the gas-phase dissociation SiOCl2⁻ → SiOCl + Cl⁻ | ωB97M-V//ωB97X-D3(BJ) (remark: not checked against measurements) | ΔE_diss(0 K) 2.51 eV
InGaZnO₄ in a low-density amorphous state at 5.53 g/cm³, O atom (bonded to 2 In and 2 Zn; 3.65 Å from the defect) at an O vacancy holding two H (charge 0; as two H on metals; the missing O was bonded to 3 In and 1 Ga; nearest metals Ga at 1.9 Å, In at 2.3 Å, In at 2.4 Å, In at 2.8 Å and In at 3.6 Å) | LAK on r2SCAN geometries (remark: such values missed their lab check; a learned potential made the glass; includes a lasting rearrangement of the glass) | ¹⁷O quadrupole coupling constant (C_Q) -1.77 MHz
La₄B₄Cl₅ [C2/m], r2SCAN structure, axes b < c < a | HSE | v_F (Fermi-surface average) 8.77 ×10⁵ m/s
amorphous In-Ga-Zn oxide (In:Ga:Zn = 4:2:3), Zn atom (bonded to 4 O at 1.89 to 2.14 Å), defect-free, quenched sample 1 | HSE06 on r2SCAN geometries (remark: such values missed their lab check; a learned potential made the glass) | ⁶⁷Zn C_Q 30.5 MHz
isolated neutral Sn–Sb atom pair, lowest electronic state found, relative to the separate atoms | scalar-relativistic CCSD(T) (remark: not checked against measurements) | interatomic potential at 1.5 Å 33.42 eV | interatomic potential at 1.6 Å 21.62 eV | interatomic potential at 1.8 Å 8.127 eV | interatomic potential at 2 Å 1.837 eV | interatomic potential at 2.2 Å -0.916 eV | interatomic potential at 2.4 Å -1.890 eV
Bi solute atom at the [001] symmetric tilt Σ5 (310) grain boundary in face-centred cubic Cu, one solute atom per 0.81 nm² | r²SCAN (remark: not checked against measurements) | free surface segregation energy E_seg (bulk Cu substitutional reference, most stable site on either fracture surface, exothermic negative) -3.27 eV
O vacancy in amorphous In–Ga–Zn–O with a cation ratio In:Ga:Zn of 1:3:2, mean over O sites bonded to 1 Ga + 2 Zn | r²SCAN (remark: a learned potential made the glass; not checked against measurements) | relative site energy versus the average O site (q = +2) -0.03 eV
adsorbed NH₃ on clean anatase-TiO₂(101), coverage 0.86 per nm², intact | RPA@PBEsol//r2SCAN+rVV10 | adsorption energy E_ads (negative = exothermic) -1.17 eV
wurtzite aluminum nitride, germanium atom occupying a nitrogen lattice site (Ge_N), net spin 2 μB at charge +3 and 3 μB at charge +2 | DD-r2SCAN (remark: one charge is never the lowest (negative U); one vibration describes it poorly; from an extrapolated curve; such barriers missed their lab check, and real ones can be far lower) | height of the crossing point above the initial-state minimum in the configuration coordinate diagram, hole capture at q = +2 0.06 eV
the gas-phase oxidative addition Rh(Me-amd)(CO) + NH3 → RhH(Me-amd)(NH2)(CO), Me-amd: N,N'-dimethylacetamidinate | transition-state theory with Eckart tunneling on PBE0-D3(BJ)//ωB97X-D3(BJ) (remark: the same calculation in ωB97M-V missed its lab check on rates; may be far slower at low pressure; the pair may be trapped as a complex) | log10 rate constant (cm3 molecule-1 s-1, 100 °C, high-P limit) -14.3 | log10 rate constant (cm3 molecule-1 s-1, 200 °C, high-P limit) -14.2 | log10 rate constant (cm3 molecule-1 s-1, 300 °C, high-P limit) -14.1 | log10 rate constant (cm3 molecule-1 s-1, 400 °C, high-P limit) -14.0
Zn-Nb co-doped wurtzite GaN with 4.17% Zn and 2.08% Nb on the cation sites, stress-free, one quasi-random Ga45Zn2NbN48 cell, uniform polarization reversal through the layered hexagonal structure | HSE06 on r2SCAN+rVV10 geometries (remark: not checked against measurements) | ΔE_sw (switching barrier) 442.2 meV per formula unit
triply charged cation [Cr(C₆H₅N₃)(H₂O)₅]³⁺ in water, octahedral, quartet, ligand bound by 1 ring N, protonated at ring N; ligand, in any protonation state: benzotriazole | ωB97M-V/SMD//B3LYP-D4 with 12 explicit outer waters | net IAO charge on the outer-sphere waters 0.95 e
4H-SiC(0001), with one H on each top Si atom, reaction Si-H* + MoO2Cl2 → Si-Cl* + MoHO2Cl, 0.98 nm² cell | ωB97M-V//r2SCAN+rVV10 (remark: r2SCAN+rVV10 missed its lab check on barriers; on the hexagonally stacked one of this polytype's two terraces) | ΔE‡ (from the adsorbed state) 1.64 eV | energy of the transition state with respect to the separated reactants 1.28 eV
reaction cyclo[CH(SiCl3)CHCHCHCH]* → cyclo[CH(SiCl2)CHCHCHCH]* + Cl* on Si-terminated TiSi(210) (axes b < c < a) | harmonic transition-state theory on rev-vdW-DF2 (remark: this method missed its lab check on barriers) | log10 k_f(200 °C) in s⁻¹ 5.3 | log10 k_f(300 °C) in s⁻¹ 6.3 | log10 k_f(400 °C) in s⁻¹ 7.1 | log10 k_b (s⁻¹ per site, unit coverages) at 300 °C -8.1 | log10 of the fraction of gas-phase collisions with the surface that lead to reaction at 300 °C -2.6
CH₂C(C)CH* → CH₂CC* + CH* on Si-terminated tetragonal MoSi₂(112) | RPBE//rev-vdW-DF2 (remark: not checked against measurements; the surface itself rearranges) | ΔE_r (each adsorbed species calculated separately) 0.44 eV
amorphous Al₂O₃ surface with an OH density of 7.2 nm⁻², reaction [C4H12NSi]* + Mo(PhEt)2 → [C4H12NSi]Mo(PhEt)* + PhEt (Mo(PhEt)2 = bis(ethylbenzene)molybdenum) at a full inhibitor layer of bis(dimethylamino)dimethylsilane (bound by SiMe2(NMe2)2 + H* → SiC4H12N* + C2H7N; 1.8 per nm²), 1.11 nm² cell | r2SCAN+rVV10 (remark: not checked against measurements; from a constrained structure, not a true saddle; one patch of a glass that a learned potential made; the slab has a lower form) | energy of the transition state with respect to the separated reactants 1.31 eV
gaseous SnMe3(OAc), name: (acetato)trimethyltin | PBE0-D3(BJ)//ωB97X-D3(BJ) (remark: not checked against measurements; the ion is at best metastable) | AEA with rearrangement upon electron attachment -0.03 eV | vertical detachment energy (VDE) of the structurally rearranged anion 1.83 eV
gas-phase reaction Al(iPr)3 → Al(iPr)2 + iPr | PBE0-D3(BJ) | d(Al-C) to the leaving ligand in the reactant 1.978 angstrom | cumulative Wiberg-Mayer bond order of the leaving ligand to the remaining fragment 0.79 | relaxed stretching force constant of the bond being broken 207 N/m | atoms-in-molecules (AIM) charge on the leaving ligand in the reactant -0.75 e | electronic dissociation energy to frozen fragments 332 kJ mol⁻¹
isolated neutral Hf–Ta atom pair, lowest electronic state found, the interaction energy over the bare nuclei's repulsion | scalar-relativistic r2SCAN (remark: not checked against measurements) | screening function at an interatomic distance of 0.9 Å 0.00514 | screening function at an interatomic distance of 1 Å 0.00336
anatase TiO₂ co-doped with 1 In on Ti and 1 F on O sites per 8 formula units, lowest arrangement found, stress-free, space group Cmm2, the ideal anatase cell's axes a ≤ b | PBEsol on r2SCAN+rVV10 geometries (remark: not checked against measurements) | mean Born dynamical charge of titanium in the a direction 6.08 e | site-averaged b-axis Born effective charge of titanium 6.48 e | mean Z*_cc(Ti) 5.57 e | mean Born dynamical charge of indium in the a direction 3.51 e | site-averaged b-axis Born effective charge of indium 3.65 e | mean Z*_cc(In) 4.11 e
Ni at the coincidence interface of Mo(001) with TiN(001), substituting for Mo 1.8 Å from the interface plane, one solute atom per 0.79 nm², matched at 8:9 surface cells, rotated by 45°, TiN strained by -0.7% and -0.7% | r²SCAN (remark: not checked against measurements; an idealized interface, with no sites tried inside the TiN) | solute binding energy relative to a substitutional site in bulk Mo, negative if bound -2.74 eV
gas-phase reaction e + Si(CF₃)₂ → CF₃⁺ + Si(CF₃) + 2e | B2GP-PLYP-D3(BJ)//ωB97X-D3(BJ) (remark: not checked against measurements) | thermochemical onset at 0 K 11.93 eV
initially bare TiN(100), then modified (N replaced by 2 O: 5.6 per nm²), recoil ejection of O from the surface, kick along the outward normal to the O atom, which has 2 O-Ti bonds to the surface and lies 0.02 Å below the highest atom, 0.71 nm² cell at 0 K, one trajectory after a recoil of 11.93 eV | r2SCAN molecular dynamics | m(O) within the atomic spheres at t = 4.6 fs 0.00 μB | m(O) within the atomic spheres at t = 9.68 fs 0.00 μB | m(O) within the atomic spheres at t = 14.42 fs 0.78 μB | m(O) within the atomic spheres at t = 20.62 fs 0.86 μB | m(O) within the atomic spheres at t = 27.34 fs 0.97 μB | m(O) within the atomic spheres at t = 34.65 fs 1.08 μB
gas-phase reaction Ge(iPr-amd)2 → Ge(iPr-amd) + iPr-amd, iPr-amd: N,N'-diisopropylacetamidinato | ωB97M-V//PBE0-D3(BJ) (remark: not checked against measurements) | bond dissociation enthalpy at 298 K 297.8 kJ mol⁻¹ | free energy change ΔG for the reaction at 298 K, 1 bar 224 kJ mol⁻¹ | free energy change ΔG for the reaction at 500 K, 1 bar 174 kJ mol⁻¹ | free energy change ΔG for the reaction at 700 K, 1 bar 124 kJ mol⁻¹